Simulation summary

Task: estimate the PBEsol result for CuNiIn3 (P3m1).
Answer: elastic constant C33 212.7 GPa, elastic constant C44 48.00 GPa, Drude plasma energy (mean over directions) 5.682 eV, Drude plasma energy (in the basal plane) 6.058 eV, Drude plasma energy (along c) 4.844 eV and resistivity times mean free path, ρλ (mean over directions) 15.55 10⁻¹⁶ Ω m²

Q: What does r²SCAN give for rhombohedral Ti₂CoIr₃ intermetallic (R-3m, #166)?
A: The elastic constant C33 is 443.8 GPa, the elastic constant C44 is 99.75 GPa, the Poisson's ratio (Hill average) is 0.299, the longitudinal speed of sound in a polycrystal is 5.543 km/s, the transverse speed of sound in a polycrystal is 2.970 km/s and the elastic Debye temperature is 403.0 K.

Task: estimate the HSE06 result for tetragonal SrZrPd₂ intermetallic (P4/mmm, #123).
Answer: elastic constant C33 130.2 GPa, elastic constant C44 20.46 GPa, Poisson's ratio (Hill average) 0.315, longitudinal speed of sound in a polycrystal 3.999 km/s, transverse speed of sound in a polycrystal 2.078 km/s and elastic Debye temperature 246.3 K

Task: estimate the HSE06 result for tetragonal Sc₃CuAl₂ intermetallic (P4/mmm, #123).
Answer: elastic constant C33 112.7 GPa, elastic constant C44 80.90 GPa, Poisson's ratio (Hill average) 0.244, longitudinal speed of sound in a polycrystal 6.369 km/s, transverse speed of sound in a polycrystal 3.707 km/s and elastic Debye temperature 460.7 K

Task: estimate the HSE06 result for Y2Co3Ge (R-3m).
Answer: elastic constant C33 241.5 GPa, elastic constant C44 24.06 GPa, highest zone-centre vibration of the computed cell 301.5 cm⁻¹, Poisson's ratio (Hill average) 0.339, longitudinal speed of sound in a polycrystal 5.026 km/s and transverse speed of sound in a polycrystal 2.482 km/s

Q: What does PBEsol give for tetragonal La₂Pd₂PSbO₂ (P4mm, #99)?
A: The elastic constant C33 is 90.06 GPa, the elastic constant C44 is 39.31 GPa, the Poisson's ratio (Hill average) is 0.314, the longitudinal speed of sound in a polycrystal is 4.264 km/s, the transverse speed of sound in a polycrystal is 2.221 km/s and the elastic Debye temperature is 279.1 K.

Q: What does PBEsol give for tetragonal barium lutetium oxide Ba₃Lu₂O₇ (I4/mmm, #139)?
A: The elastic constant C33 is 190.8 GPa, the elastic constant C44 is 43.33 GPa, the Poisson's ratio (Hill average) is 0.281, the longitudinal speed of sound in a polycrystal is 4.858 km/s, the transverse speed of sound in a polycrystal is 2.682 km/s and the elastic Debye temperature is 350.7 K.

Task: estimate the PBEsol result for hexagonal Ti₃Ir₂Ga₃ intermetallic (P-62m, #189).
Answer: elastic constant C33 286.2 GPa, elastic constant C44 96.42 GPa, Poisson's ratio (Hill average) 0.297, longitudinal speed of sound in a polycrystal 5.184 km/s, transverse speed of sound in a polycrystal 2.784 km/s and elastic Debye temperature 371.5 K

Task: estimate the PBEsol result for CdZn3O4 (R-3m).
Answer: elastic constant C33 281.8 GPa, elastic constant C44 58.32 GPa, Poisson's ratio (Hill average) 0.347, longitudinal speed of sound in a polycrystal 5.897 km/s, transverse speed of sound in a polycrystal 2.855 km/s and elastic Debye temperature 436.6 K

Q: What does HSE12s give for W2P3 (P-6m2)?
A: The elastic constant C33 is 517.8 GPa, the elastic constant C44 is 115.0 GPa, the Poisson's ratio (Hill average) is 0.271, the longitudinal speed of sound in a polycrystal is 6.025 km/s, the transverse speed of sound in a polycrystal is 3.378 km/s and the elastic Debye temperature is 450.5 K.

Task: estimate the PBEsol result for TiMoCN (P4mm).
Answer: elastic constant C33 613.4 GPa, elastic constant C44 132.5 GPa, Poisson's ratio (Hill average) 0.278, longitudinal speed of sound in a polycrystal 8.652 km/s, transverse speed of sound in a polycrystal 4.794 km/s and elastic Debye temperature 743.3 K

Task: estimate the PBEsol result for tetragonal Ba₄CuZn intermetallic (P4/mmm, #123).
Answer: elastic constant C33 26.68 GPa, elastic constant C44 8.48 GPa, Drude plasma energy (mean over directions) 3.409 eV, Drude plasma energy (in the basal plane) 3.700 eV, Drude plasma energy (along c) 2.734 eV and resistivity times mean free path, ρλ (mean over directions) 16.74 10⁻¹⁶ Ω m²

Q: What does PBEsol give for hexagonal titanium nickel carbide TiNiC (P-62m, #189)?
A: The elastic constant C33 is 437.8 GPa, the elastic constant C44 is 163.8 GPa, the Poisson's ratio (Hill average) is 0.279, the longitudinal speed of sound in a polycrystal is 8.251 km/s, the transverse speed of sound in a polycrystal is 4.565 km/s and the elastic Debye temperature is 715.8 K.

Q: What does PBEsol give for rhombohedral gadolinium rhodium hydride GdRhH₆ (R-3m, #166)?
A: The elastic constant C33 is 121.8 GPa, the elastic constant C44 is 43.75 GPa, the largest spin moment on one atom is 6.886 μB, the Poisson's ratio (Hill average) is 0.242, the longitudinal speed of sound in a polycrystal is 4.623 km/s and the transverse speed of sound in a polycrystal is 2.696 km/s.

Task: estimate the PBEsol result for tetragonal Sc₃CdGa₂ intermetallic (P4/mmm, #123).
Answer: elastic constant C33 96.41 GPa, elastic constant C44 74.37 GPa, Poisson's ratio (Hill average) 0.301, longitudinal speed of sound in a polycrystal 4.851 km/s, transverse speed of sound in a polycrystal 2.590 km/s and elastic Debye temperature 322.3 K

Q: What does PBEsol give for HfPdZn4 (P6/mmm)?
A: The elastic constant C33 is 214.9 GPa, the elastic constant C44 is 45.27 GPa, the Drude plasma energy (mean over directions) is 4.676 eV, the Drude plasma energy (in the basal plane) is 4.373 eV, the Drude plasma energy (along c) is 5.231 eV and the resistivity times mean free path, ρλ (mean over directions) is 16.16 10⁻¹⁶ Ω m².